Compound, Space group, Case, Functional, Remark, Result
In2AgCuCl8, "P-4, No. 81", keeping the Sc2AgCuCl8 lattice, DFT-PBEsol, -, "average distance from each atom to its closest neighbor 2.349 Å; ⟨dNN⟩ (In site, 4-fold coordination) 2.381 Å"
Ti4CN3, "Cmmm, No. 65", "+3.6% [001] uniaxial strain, lateral dimensions fixed", DFT-PBE, -, average distance from each atom to its closest neighbor 2.133 Å; shortest center-to-vertex distance in the N coordination polyhedron 2.137 Å; first-shell N bond distance (max.) 2.185 Å
CrMoN2, "P3m1, No. 156", "-3% [1-100] uniaxial strain, lateral dimensions fixed", DFT-PBE, -, average distance from each atom to its closest neighbor 2.036 Å; shortest center-to-vertex distance in the Mo coordination polyhedron 2.038 Å; first-shell Mo bond distance (max.) 2.174 Å
In5PAs4, "R3m, No. 160", strained +2.25% in shear between [11-20] and [1-100], DFT-PBEsol, -, average distance from each atom to its closest neighbor 2.602 Å; shortest center-to-vertex distance in the As coordination polyhedron 2.620 Å; first-shell As bond distance (max.) 2.637 Å
CrMnO4, Cmmm, "+2.4% uniaxial strain along [001], other dimensions held", DFT-PBE, -, average distance from each atom to its closest neighbor 1.919 Å; shortest center-to-vertex distance in the O coordination polyhedron 1.919 Å; first-shell O bond distance (max.) 1.924 Å
TaNbP2, Imm2, +3% shear strain between [010] and [001], DFT-PBE, -, average distance from each atom to its closest neighbor 2.525 Å; shortest center-to-vertex distance in the Ta coordination polyhedron 2.513 Å; first-shell Ta bond distance (max.) 2.561 Å
tungsten disulfide (WS2), -, "ultrathin sheet, both in-plane lattice constants changed by -2%", DFT-PBE, -, average distance from each atom to its closest neighbor 2.407 Å; out-of-plane distance between the outermost atoms 3.189 Å; shortest center-to-vertex distance in the S coordination polyhedron 2.407 Å; first-shell S bond distance (max.) 2.407 Å
CuCrO4, -, sheet, DFT-PBEsol, -, "average distance from each atom to its closest neighbor 1.820 Å; out-of-plane distance between the outermost atoms 2.330 Å; cell parameter a 2.711 Å; cell parameter along the b axis 5.950 Å; ⟨dNN⟩ (Cu site, 6-fold coordination) 2.126 Å"
Ge4S5Se3, -, "sheet, on the lattice of Sn4S5Se3", DFT-PBEsol, -, "average distance from each atom to its closest neighbor 2.500 Å; out-of-plane distance between the outermost atoms 2.981 Å; ⟨dNN⟩ (Ge site, 6-fold coordination) 2.536 Å"
InGaMgO4, "R3m, No. 160", strained +2.4% in shear between [1-100] and [0001], DFT (LDA), -, average distance from each atom to its closest neighbor 1.962 Å; shortest center-to-vertex distance in the Mg coordination polyhedron 1.954 Å; first-shell Mg bond distance (max.) 1.972 Å
ZrTa3Si4, Pm, +3.6% shear strain between [001] and [010], DFT-PBEsol, -, average distance from each atom to its closest neighbor 2.496 Å; shortest center-to-vertex distance in the Zr coordination polyhedron 2.616 Å; first-shell Zr bond distance (max.) 2.793 Å
V6AlSb, "Pm-3, No. 200", keeping the V6AlAs lattice, DFT-PBE, -, "average distance from each atom to its closest neighbor 2.380 Å; ⟨dNN⟩ (Sb site, 12-fold coordination) 2.697 Å"
Sr2ScBiO6, "P4/mmm, No. 123", keeping the Sr2ScNbO6 lattice, DFT-PBEsol, -, "average distance from each atom to its closest neighbor 2.140 Å; ⟨dNN⟩ (Bi site, 6-fold coordination) 2.009 Å"
Al4PAs2Sb, "R3m, No. 160", "+1% [0001] uniaxial strain, lateral dimensions fixed", DFT-PBEsol, -, average distance from each atom to its closest neighbor 2.464 Å; shortest center-to-vertex distance in the Sb coordination polyhedron 2.584 Å; first-shell Sb bond distance (max.) 2.670 Å
CrMoC2, "R-3m, No. 166", "+2% biaxial strain in (0001), no Poisson relaxation", DFT-PBE, -, average distance from each atom to its closest neighbor 2.138 Å; shortest center-to-vertex distance in the Mo coordination polyhedron 2.193 Å; first-shell Mo bond distance (max.) 2.193 Å
Mo3Ga, "Pm-3n, No. 223", keeping the Cr3Ga lattice, DFT-PBEsol, -, "average distance from each atom to its closest neighbor 2.334 Å; ⟨dNN⟩ (Mo site, 14-fold coordination) 2.635 Å"
La4Zr3O12, "R-3, No. 148", "+1.6% biaxial strain in (10-10), no Poisson relaxation", DFT-PBE, -, average distance from each atom to its closest neighbor 2.172 Å; shortest center-to-vertex distance in the O coordination polyhedron 2.080 Å; first-shell O bond distance (max.) 2.457 Å
ZrTaC2, "R-3m, No. 166", "+2% [0001] uniaxial strain, lateral dimensions fixed", DFT-PBEsol, -, average distance from each atom to its closest neighbor 2.266 Å; shortest center-to-vertex distance in the Ta coordination polyhedron 2.244 Å; first-shell Ta bond distance (max.) 2.244 Å
Si6Ge5Sn, "Cm, No. 8", strained +1.5% in shear between [010] and [100], DFT-PBE, -, average distance from each atom to its closest neighbor 2.413 Å; shortest center-to-vertex distance in the Sn coordination polyhedron 2.547 Å; first-shell Sn bond distance (max.) 2.642 Å
tungsten trioxide (WO3), "Cmcm, No. 63", "ε_[100] = -3%, uniaxial", DFT-PBE, doubtful, average distance from each atom to its closest neighbor 1.811 Å; shortest center-to-vertex distance in the O coordination polyhedron 1.779 Å
Mg2PBr, "P-6m2, No. 187", strained +4.5% in shear between [1-100] and [11-20], DFT-PBEsol, -, average distance from each atom to its closest neighbor 2.632 Å; shortest center-to-vertex distance in the Mg coordination polyhedron 2.623 Å; first-shell Mg bond distance (max.) 2.673 Å
In3Ga2P4As, "R3m, No. 160", "+1.5% [0001] uniaxial strain, lateral dimensions fixed", DFT-PBE, -, average distance from each atom to its closest neighbor 2.486 Å; shortest center-to-vertex distance in the As coordination polyhedron 2.523 Å; first-shell As bond distance (max.) 2.698 Å
Sc5InN6, "P2/m, No. 10", "+2.4% biaxial strain in (001), no Poisson relaxation", DFT-PBEsol, -, average distance from each atom to its closest neighbor 2.257 Å; shortest center-to-vertex distance in the N coordination polyhedron 2.220 Å; first-shell N bond distance (max.) 2.362 Å
GaMn, "P4/mmm, No. 123", keeping the NiMn lattice, DFT-PBEsol, -, "average distance from each atom to its closest neighbor 2.476 Å; ⟨dNN⟩ (Ga site, 12-fold coordination) 2.493 Å"
TiMoSe2Te2, "P-6m2, No. 187", keeping the WMoSe2Te2 lattice, PBE+D3(BJ), -, "average distance from each atom to its closest neighbor 2.642 Å; ⟨dNN⟩ (Ti site, 6-fold coordination) 2.734 Å"
HfGeSi2O8, I-4, on the lattice of HfZrSi2O8, DFT-PBEsol, -, "average distance from each atom to its closest neighbor 1.751 Å; ⟨dNN⟩ (Ge site, 8-fold coordination) 2.152 Å"
Cu6TaNbTe8, "P-42m, No. 111", "+1.6% biaxial strain in (110), no Poisson relaxation", DFT-PBEsol, -, average distance from each atom to its closest neighbor 2.596 Å; shortest center-to-vertex distance in the Nb coordination polyhedron 2.641 Å; first-shell Nb bond distance (max.) 2.981 Å
TaNbN2, "Pm, No. 6", "+2% [100] uniaxial strain, lateral dimensions fixed", DFT-r2SCAN, -, average distance from each atom to its closest neighbor 2.089 Å; shortest center-to-vertex distance in the Nb coordination polyhedron 2.181 Å; first-shell Nb bond distance (max.) 2.208 Å
zinc blende indium arsenide, -, strained +1.8% in shear between [001] and [110], DFT (LDA), -, average distance from each atom to its closest neighbor 2.604 Å; shortest center-to-vertex distance in the As coordination polyhedron 2.604 Å; first-shell As bond distance (max.) 2.616 Å
sodium tetrachlorobismuthate (NaBiCl4), -, ultrathin sheet, DFT-PBEsol, -, "average distance from each atom to its closest neighbor 2.711 Å; out-of-plane distance between the outermost atoms 3.081 Å; cell parameter a 4.045 Å; cell parameter along the b axis 7.158 Å; ⟨dNN⟩ (Na site, 6-fold coordination) 2.827 Å"
CsSn2Cl5, "I4/mcm, No. 140", "+2% biaxial strain in (001), no Poisson relaxation", DFT-PBE, -, average distance from each atom to its closest neighbor 2.783 Å; shortest center-to-vertex distance in the Cs coordination polyhedron 3.728 Å; first-shell Cs bond distance (max.) 3.891 Å
GaScN2, "P3m1, No. 156", keeping the GaAlN2 lattice, DFT-PBE, -, "average distance from each atom to its closest neighbor 1.912 Å; ⟨dNN⟩ (Sc site, 4-fold coordination) 1.976 Å"